First-principles data

We ran r2SCAN on the Sb_{Sn} defect in TiSnTe₄ (I4̄) (1 of 5 replaced) and found that its lattice constant a is 6.264 Å, its unit cell dimension c is 11.56 Å, its avg. dopant–NN distance (4 neighbors) is 2.831 Å and its change in average atomic volume is 0.056 %.
When the Na_{Cu} defect in delafossite CuInO₂ (1 of 13 replaced) is calculated with r2SCAN, the lattice constant a is 3.306 Å, the unit cell dimension c is 17.46 Å, the avg. dopant–NN distance (2 neighbors) is 2.074 Å and the change in average atomic volume is 0.724 %.
We ran r2SCAN on W₂Fe₃Al₂ (R3m) and found that its lattice constant a is 4.051 Å and its unit cell dimension c is 19.64 Å.
When the C_{N} defect in ZnAlNO (Pca2₁) (1 of 8 replaced) is calculated with HSE06, the lattice constant a is 5.488 Å, the lattice constant b is 6.366 Å, the unit cell dimension c is 5.118 Å, the avg. dopant–NN distance (4 neighbors) is 1.969 Å and the change in average atomic volume is 1.137 %.
When Ir₇NiGe₄ (C2/m) is calculated with r2SCAN, the lattice constant a is 12.07 Å, the lattice constant b is 3.883 Å, the unit cell dimension c is 8.357 Å, the mass density is 16.64 g cm⁻³, the mean nearest-neighbour (NN) spacing is 2.518 Å and the conventional-cell β is 120.2 degrees.
When the In_{Ge} defect (site 2 of 3) in Ge₃Sb₂Se₃Te₃ (Cm) (1 of 9 replaced) is calculated with r2SCAN+rVV10, the lattice constant a is 7.056 Å, the lattice constant b is 4.074 Å, the unit cell dimension c is 20.94 Å, the avg. dopant–NN distance (3 neighbors) is 2.727 Å and the change in average atomic volume is 0.466 %.
We ran r2SCAN+D3(BJ) on As substituting for Sb (3-fold site) in stibnite Sb2S3 (Pnma) (1 in 16) and found that its lattice constant a is 11.46 Å, its lattice constant b is 3.823 Å, its unit cell dimension c is 11.17 Å, its avg. dopant–NN distance (3 neighbors) is 2.310 Å and its change in average atomic volume is -0.566 %.
We ran r2SCAN on ScTiCu₄In₂ (P4/mmm) and found that its lattice constant a is 4.448 Å and its unit cell dimension c is 6.248 Å.
We ran r2SCAN on the Ga_{Pt} defect in α-Pt₂Si (6.25% Ga substitution) and found that its lattice constant a is 3.946 Å, its unit cell dimension c is 5.985 Å, its avg. dopant–NN distance (10 neighbors) is 2.705 Å and its change in average atomic volume is 0.532 %.
We ran r2SCAN+D3(BJ) on the Bi_{Se} defect (site 5 of 5) in ordered Ga₀.₆₂₅Al₀.₃₇₅Te₀.₃₇₅Se₀.₆₂₅ (P3m1) (1 of 15 replaced) and found that its lattice constant a is 3.907 Å, its unit cell dimension c is 32.71 Å, its avg. dopant–NN distance (3 neighbors) is 2.678 Å and its change in average atomic volume is 0.386 %.
When MgRuAs (Pnma) is calculated with r2SCAN, the lattice constant a is 6.633 Å, the lattice constant b is 4.064 Å and the unit cell dimension c is 7.169 Å.
We ran rVV10 on the Sn_{Sb} defect in ordered BiSbS₀.₅Te₂.₅ (P1̄) (1 of 6 replaced) and found that its lattice constant a is 4.369 Å, its lattice constant b is 7.525 Å, its unit cell dimension c is 10.49 Å, its avg. dopant–NN distance (6 neighbors) is 3.084 Å and its change in average atomic volume is -0.462 %.
When ordered Ta₀.₅Nb₀.₅Co₄Al (P3m1) is calculated with r2SCAN, the lattice constant a is 4.735 Å and the unit cell dimension c is 7.688 Å.
We ran r2SCAN on V₃P (I4̄) and found that its lattice constant a is 9.307 Å and its unit cell dimension c is 4.703 Å.
When CsCaMnCl₆ (C2) is calculated with r2SCAN, the lattice constant a is 6.976 Å, the lattice constant b is 11.17 Å and the unit cell dimension c is 7.745 Å.
We ran r2SCAN on the Y_{Hf} defect in HfCrSi (Pnma) (1 of 8 replaced) and found that its lattice constant a is 6.730 Å, its lattice constant b is 3.457 Å, its unit cell dimension c is 7.881 Å, its avg. dopant–NN distance (5 neighbors) is 2.751 Å and its change in average atomic volume is 2.028 %.
When the Pd_{Au} defect in Zr₂AuAl₂ (C2/m) (25% Pd substitution) is calculated with r2SCAN, the lattice constant a is 10.28 Å, the lattice constant b is 4.211 Å, the unit cell dimension c is 9.867 Å, the avg. dopant–NN distance (4 neighbors) is 2.494 Å and the change in average atomic volume is -0.549 %.
We ran r2SCAN on the Cd_{Ga} defect (4-fold site) in ordered Mg₀.₅Zn₀.₅Ga₂O₄ (C2/m) (1 of 8 replaced) and found that its lattice constant a is 10.31 Å, its lattice constant b is 5.939 Å, its unit cell dimension c is 5.883 Å, its avg. dopant–NN distance (4 neighbors) is 2.100 Å and its change in average atomic volume is 3.490 %.
We ran r2SCAN on Si substituting for Al in TiAuAl (I4mm) (1 in 9) and found that its lattice constant a is 2.929 Å, its unit cell dimension c is 11.24 Å, its avg. dopant–NN distance (12 neighbors) is 2.808 Å and its change in average atomic volume is -0.572 %.
When the Zn_{Ir} defect in NbIr₃ (Pm3̄m) (1 of 24 replaced) is calculated with r2SCAN, the lattice constant a is 3.900 Å, the avg. dopant–NN distance (12 neighbors) is 2.772 Å and the change in average atomic volume is 0.010 %.
We ran r2SCAN on the Si_{Sn} defect in YRh₅SnP₂ (P4/mmm) (1 of 4 replaced) and found that its lattice constant a is 3.995 Å, its unit cell dimension c is 8.563 Å, its avg. dopant–NN distance (12 neighbors) is 2.766 Å and its change in average atomic volume is -1.347 %.
When the Pb_{Ta} defect (next to 4 Mo and 4 W) in ordered TaW₀.₇₅Mo₀.₂₅ (Pmmm) (1 of 16 replaced) is calculated with r2SCAN, the lattice constant a is 3.227 Å, the lattice constant b is 4.581 Å, the unit cell dimension c is 9.151 Å, the avg. dopant–NN distance (8 neighbors) is 2.855 Å and the change in average atomic volume is 0.910 %.
When Te substituting for P in SrAu2P (I-4m2) (1 in 9) is calculated with r2SCAN, the lattice constant a is 4.404 Å, the unit cell dimension c is 9.811 Å, the avg. dopant–NN distance (4 neighbors) is 2.772 Å and the change in average atomic volume is 3.209 %.
When the Sb_{Bi} defect in Cu₂BiO₄ (C2/c) (1 of 4 replaced) is calculated with r2SCAN, the lattice constant a is 7.982 Å, the lattice constant b is 9.715 Å, the unit cell dimension c is 5.703 Å, the avg. dopant–NN distance (8 neighbors) is 2.180 Å and the change in average atomic volume is -3.441 %.